AlH(CH3)I(ads) on Al-terminated CuAl2(001), θ phase; rev-vdW-DF2; shortest bond from adsorbate Al to surface Al: 2.63 Å; d(H_ads–Al_surf), shortest: 1.75 Å; d(I_ads–Al_surf), shortest: 2.87 Å; Al–C bond length in the adsorbate: 1.96 Å; C–H bond length in the adsorbate: 1.10 Å; Al–H bond length in the adsorbate: 1.75 Å
Al(C2H5)Cp adsorbed on Al/Sc-terminated Al3Sc(111); rev-vdW-DF2 (remark: some starts fell apart, so it may be short-lived); shortest bond from adsorbate Al to surface Al: 2.59 Å; d(Al_ads–Sc_surf), shortest: 2.83 Å; d(C_ads–Sc_surf), shortest: 2.76 Å; longest intra-adsorbate Al-C bond length: 2.52 Å; r_max(C–C), adsorbate-internal bonds: 1.54 Å
Al(CH3)2Cp adsorbed on Al-terminated RuAl(100); rev-vdW-DF2; shortest bond from adsorbate Al to surface Al: 2.51 Å; d(Al_ads–Ru_surf), shortest: 2.70 Å; d(C_ads–Al_surf), shortest: 2.11 Å; longest intra-adsorbate Al-C bond length: 2.37 Å; r_max(C–C), adsorbate-internal bonds: 1.58 Å
AlI adsorbed on Al-terminated Al3Ta(110); rev-vdW-DF2 (remark: the surface itself rearranges; some starts fell apart, so it may be short-lived); shortest bond from adsorbate Al to surface Al: 2.48 Å; d(Al_ads–Ta_surf), shortest: 2.63 Å; d(I_ads–Al_surf), shortest: 3.11 Å; Al–I bond length in the adsorbate: 2.62 Å